Calculated properties

Within rev-vdW-DF2, the Rh(acetylacetonate)(CO) adsorbate on the Rh(100) slab (acac: acetylacetonate) is found to have a nearest-neighbor distance from adsorbate Rh to surface Rh of 2.57 Å, a d$_{min}$(C–Rh), adsorbate C to surface Rh of 1.97 Å, a d$_{min}$(O–Rh), adsorbate O to surface Rh of 2.01 Å, a longest intra-adsorbate C-C bond length of 1.52 Å, a rhodium–oxygen bond length in the adsorbate of 2.14 Å and a longest carbon-oxygen bond length in the adsorbate of 1.36 Å.